Compound  Symmetry  Case  Functional  Remark  Result
sapphire (Al₂O₃)  -  Hg_Al defect, charge +1, spin 1, about C3 symmetry, nucleus: O with 3 Al at 1.87 to 2.03 Å and 1 Hg at 2.17 Å, 2.17 Å from the atom with the most spin, mean of 3 alike  DD-PBE0 on HSE06 geometries  -  ¹⁷O isotropic hyperfine coupling constant -24.6 MHz; anisotropic ¹⁷O hyperfine coupling constant b (A∥ = a + 2b) -23.6 MHz; ¹⁷O nuclear quadrupole coupling e²Qq/h -5.06 MHz; Voronoi atomic spin population ρ 0.264 electrons
ordered Hf₀.₅Zr₀.₅O₂  Pc  Y_Hf–Mg_Hf complex, polar orthorhombic phase, Hf and Zr in alternate (001) planes, charge 0, spin 1/2, about C1 symmetry, nucleus: O with 2 Zr at 2.09 to 2.10 Å, 1 O at 2.17 Å and 1 Hf at 2.63 Å, with the most spin  r²SCAN on HSE06 geometries  a lower, rearranged state exists; in a test radical the isotropic part was over 25% off the all-electron value  ¹⁷O isotropic hyperfine coupling constant -77.7 MHz; anisotropic ¹⁷O hyperfine coupling constant b (A∥ = a + 2b) -90.8 MHz